Computed values

Al3SiCN3 (space group P3m1), (11-20) surface; r2SCAN; IP: 5.19 eV